Relaxed structures from a DFT study of Sc on Si's site next to a vacancy of Si in SiC (P63mc)

They can include metastable forms and reference structures, such as a clean host or a free molecule. Learned potentials proposed many of the starting structures, and made any amorphous part.

A periodic cell (C80ScSi78, charge -1, net moment 2 μB), relaxed in HSE06:
159
Lattice="-6.1558 10.6622 0 7.6948 -2.6655 -10.0772 -12.3116 -5.3311 0" pbc="T T T"
Si -6.156 -5.309 -10.073
Si -9.21 -0.003 -10.075
Si -6.16 -0.022 -10.074
Si -0.003 0.012 -10.074
Si 4.612 2.66 -10.075
C -6.157 -5.324 -8.181
C -3.085 -5.334 -8.189
C -7.695 -2.667 -8.183
C -4.617 -2.665 -8.186
C -1.539 -2.664 -8.191
C 1.54 -2.66 -8.2
C 4.623 -2.661 -8.19
C -9.228 -0.004 -8.183
C -6.156 -0.008 -8.182
C -3.077 0 -8.186
C 0.003 0.005 -8.185
C 3.078 0.002 -8.19
C -10.771 2.665 -8.189
C -7.696 2.66 -8.191
C -4.618 2.66 -8.193
C -1.537 2.666 -8.193
C 1.539 2.667 -8.19
C -6.161 5.328 -8.204
C 0.007 5.333 -8.192
C -3.083 5.336 -8.095
Si -4.62 -6.222 -7.556
Si -3.076 -3.556 -7.561
Si 0.007 -3.558 -7.575
Si -7.694 -0.891 -7.55
Si -4.614 -0.89 -7.551
Si -1.536 -0.886 -7.56
Si 1.539 -0.888 -7.559
Si 4.615 -0.89 -7.559
Si -9.233 1.775 -7.557
Si -6.152 1.776 -7.562
Si -3.077 1.784 -7.564
Si -0.004 1.782 -7.558
Si 3.075 1.776 -7.559
Si -7.694 4.439 -7.567
Si -4.606 4.448 -7.564
Si 1.538 4.444 -7.557
Si -1.552 4.454 -7.565
Si -3.076 7.097 -7.562
Si -0.001 7.106 -7.561
Si -6.153 -3.551 -7.547
C -7.697 -6.219 -5.667
C -9.237 -3.557 -5.665
C -3.067 -3.559 -5.671
C -10.769 -0.889 -5.66
C -7.693 -0.891 -5.656
C -4.612 -0.894 -5.652
C -1.536 -0.889 -5.667
C 1.539 -0.888 -5.663
C -12.31 1.777 -5.662
C -9.233 1.775 -5.661
C -6.154 1.775 -5.669
C -3.076 1.783 -5.669
C 0 1.777 -5.662
C -10.773 4.441 -5.664
C -7.69 4.437 -5.675
C -4.627 4.434 -5.659
C -1.526 4.439 -5.658
C -6.144 7.102 -5.678
C -3.074 7.122 -5.658
C -6.149 -3.55 -5.648
Si -1.523 -2.671 -5.052
Si -3.077 5.331 -5.059
Si -6.161 -5.335 -5.042
Si -7.688 -2.662 -5.035
Si -4.607 -2.667 -5.016
Si -9.233 -0.001 -5.033
Si -6.153 -0.01 -5.038
Si -3.074 0.009 -5.045
Si 0.001 0 -5.039
Si 3.078 -0.002 -5.036
Si -10.773 2.665 -5.037
Si -7.691 2.663 -5.041
Si -4.617 2.666 -5.037
Si -1.538 2.67 -5.04
Si 1.536 2.666 -5.037
Si -9.225 5.324 -5.05
Si -6.153 5.326 -5.044
Si 0.001 5.33 -5.038
Si -4.611 7.995 -5.042
Si -1.539 7.997 -5.039
C -7.869 -2.759 -3.19
C -4.409 -2.779 -3.16
C -3.065 0.02 -3.169
C -6.157 0.187 -3.192
C -13.847 2.66 -3.151
C -7.697 2.671 -3.155
C -1.542 2.671 -3.151
C -12.324 5.315 -3.167
C -9.208 5.306 -3.174
C -6.152 5.328 -3.153
C -3.076 5.333 -3.158
C -7.648 7.989 -3.175
C -4.606 7.99 -3.153
C -9.24 -5.347 -3.148
C -10.796 -2.664 -3.15
C -12.312 0.004 -3.147
C -9.241 0.004 -3.144
C 0.003 0 -3.148
C -10.772 2.666 -3.147
C -4.608 2.674 -3.148
Si -7.69 -4.462 -2.505
Si -10.772 -4.442 -2.518
Si -12.324 -1.772 -2.517
Si -9.262 -1.765 -2.503
Si -2.992 -1.738 -2.524
Si -13.854 0.886 -2.521
Si -10.778 0.892 -2.514
Si -7.713 0.897 -2.504
Si -4.596 0.89 -2.506
Si -1.531 0.9 -2.514
Si -15.385 3.542 -2.518
Si -12.315 3.545 -2.513
Si -9.227 3.548 -2.515
Si -6.154 3.551 -2.521
Si -3.077 3.561 -2.521
Si -10.767 6.138 -2.522
Si -7.69 6.219 -2.527
Si -4.613 6.216 -2.523
Si -6.132 8.883 -2.516
C -6.413 -1.635 -0.68
C -2.855 -1.65 -0.705
C -10.778 5.981 -0.703
C -10.77 -4.441 -0.624
C -12.327 -1.761 -0.623
C -9.307 -1.77 -0.623
C -13.861 0.875 -0.624
C -10.781 0.893 -0.621
C -7.728 0.933 -0.624
C -4.609 0.892 -0.62
C -1.512 0.936 -0.62
C -15.376 3.546 -0.623
C -12.335 3.512 -0.62
C -9.218 3.532 -0.622
C -6.155 3.556 -0.624
C -3.083 3.557 -0.623
C -13.855 6.209 -0.621
C -7.695 6.224 -0.631
C -4.614 6.217 -0.624
C -6.101 8.883 -0.622
Sc -10.802 8.023 -0.216
Si -12.305 -5.33 -0.004
Si -10.807 -2.666 0.001
Si -7.77 -2.657 -0.032
Si -12.316 0.006 0.001
Si -9.245 0.006 0
Si -3.038 0.025 -0.007
Si -6.197 0.051 -0.029
Si -10.773 2.667 -0.001
Si -4.617 2.667 -0.002
Si -15.389 5.323 -0.003
Si -12.315 5.29 -0.009
Si -9.235 5.304 -0.012
Si -6.158 5.335 -0.005
Si -7.654 8.016 -0.012

A periodic cell (C80ScSi78, charge -2, net moment 3 μB), relaxed in HSE06:
159
Lattice="-6.1558 10.6622 0 7.6948 -2.6655 -10.0772 -12.3116 -5.3311 0" pbc="T T T"
C -6.16 -5.329 -8.187
C -3.08 -5.331 -8.2
C -7.693 -2.661 -8.189
C -4.616 -2.664 -8.191
C -1.538 -2.662 -8.195
C 1.545 -2.65 -8.188
C 4.621 -2.664 -8.191
C -9.23 -0.005 -8.186
C -6.152 0.002 -8.19
C -3.073 0.003 -8.186
C 0 0.002 -8.192
C 3.079 0.009 -8.188
C -10.77 2.666 -8.195
C -7.695 2.663 -8.2
C -4.611 2.665 -8.194
C -1.536 2.667 -8.19
C 1.539 2.665 -8.19
C -3.059 5.328 -8.186
C 0.012 5.33 -8.188
C -6.149 5.334 -8.082
Si -4.611 -6.216 -7.566
Si -3.07 -3.557 -7.566
Si 0.006 -3.564 -7.562
Si -6.155 -3.549 -7.552
Si -7.688 -0.888 -7.55
Si -4.613 -0.886 -7.557
Si -1.538 -0.893 -7.559
Si 1.538 -0.888 -7.561
Si 4.615 -0.888 -7.56
Si -9.226 1.78 -7.565
Si -6.153 1.786 -7.566
Si -3.08 1.781 -7.559
Si -0.003 1.775 -7.563
Si 3.08 1.781 -7.555
Si -1.534 4.444 -7.558
Si 1.543 4.442 -7.555
Si -7.678 4.452 -7.564
Si -4.621 4.454 -7.561
Si -3.08 7.107 -7.57
Si 0.003 7.109 -7.562
C -7.695 -6.219 -5.667
C -9.235 -3.553 -5.667
C -3.073 -3.556 -5.676
C -6.158 -3.55 -5.658
C -10.77 -0.889 -5.664
C -7.691 -0.891 -5.657
C -4.614 -0.887 -5.668
C -1.541 -0.888 -5.663
C 1.535 -0.886 -5.669
C -12.309 1.777 -5.665
C -9.233 1.778 -5.673
C -6.155 1.783 -5.676
C -3.078 1.776 -5.663
C -0.006 1.774 -5.671
C -10.771 4.442 -5.674
C -7.707 4.435 -5.657
C -4.6 4.437 -5.654
C -1.531 4.442 -5.66
C -6.154 7.123 -5.656
C -3.076 7.109 -5.666
Si -6.155 5.331 -5.059
Si -6.149 -5.33 -5.046
Si -7.689 -2.661 -4.999
Si -4.619 -2.658 -5.026
Si -1.538 -2.666 -5.036
Si -12.307 0 -5.037
Si -9.228 0.006 -5.044
Si -6.15 -0.005 -5.025
Si -3.081 -0.001 -5.034
Si -0.003 -0.002 -5.041
Si 3.072 -0.001 -5.047
Si -10.768 2.668 -5.044
Si -7.693 2.665 -5.036
Si -4.617 2.667 -5.035
Si -1.542 2.664 -5.04
Si 1.533 2.661 -5.046
Si -9.233 5.333 -5.037
Si -3.074 5.331 -5.039
Si -4.618 7.997 -5.042
Si -1.539 7.998 -5.041
C -9.256 -5.361 -3.172
C -10.812 -2.671 -3.172
C -4.482 -2.733 -3.197
C -9.24 0.017 -3.172
C -0.002 -0.002 -3.152
C -6.147 0.15 -3.197
C -13.846 2.666 -3.15
C -10.771 2.666 -3.157
C -1.55 2.667 -3.152
C -12.298 5.319 -3.173
C -6.157 5.328 -3.158
C -4.614 7.987 -3.153
C -7.863 -2.762 -3.15
C -12.311 0.002 -3.148
C -3.072 0.004 -3.147
C -7.702 2.666 -3.148
C -4.61 2.676 -3.149
C -9.235 5.325 -3.147
C -3.072 5.338 -3.149
C -7.68 8 -3.149
Si -7.695 -4.509 -2.528
Si -10.771 -4.443 -2.529
Si -12.328 -1.778 -2.517
Si -3.08 -1.771 -2.51
Si -9.293 -1.745 -2.528
Si -13.848 0.893 -2.517
Si -10.769 0.895 -2.517
Si -7.69 0.87 -2.515
Si -4.614 0.883 -2.509
Si -1.541 0.889 -2.519
Si -15.394 3.54 -2.517
Si -6.159 3.549 -2.526
Si -12.303 3.555 -2.518
Si -9.232 3.555 -2.521
Si -3.083 3.562 -2.52
Si -10.784 6.234 -2.515
Si -7.697 6.221 -2.526
Si -4.622 6.213 -2.524
Si -6.148 8.881 -2.522
C -9.452 -1.651 -0.711
C -13.849 5.968 -0.711
C -10.768 -4.441 -0.634
C -12.362 -1.777 -0.624
C -5.916 -1.64 -0.607
C -13.851 0.893 -0.625
C -10.787 0.922 -0.623
C -7.695 0.89 -0.623
C -4.578 0.948 -0.622
C -1.532 0.894 -0.624
C -15.408 3.51 -0.624
C -12.287 3.527 -0.624
C -9.231 3.557 -0.624
C -6.161 3.554 -0.626
C -3.083 3.575 -0.625
C -10.768 6.219 -0.623
C -7.689 6.22 -0.626
C -4.625 6.206 -0.626
C -9.162 8.889 -0.623
C -6.132 8.884 -0.625
Sc -7.662 -2.646 -0.209
Si -12.302 -5.328 -0.009
Si -10.804 -2.645 -0.019
Si -15.387 0.008 -0.002
Si -12.312 0.003 -0.005
Si -9.26 0.018 -0.015
Si -6.107 0.036 -0.025
Si -3.071 0.003 -0.006
Si -13.844 2.667 -0.004
Si -10.769 2.668 0.001
Si -7.697 2.66 -0.007
Si -4.61 2.691 -0.003
Si -1.56 2.671 0
Si -15.386 5.293 -0.019
Si -12.307 5.301 -0.014
Si -9.235 5.335 -0.007
Si -6.161 5.324 -0.004
Si -10.715 8.021 -0.024
Si -7.663 7.998 -0.004
Si -4.615 7.976 0
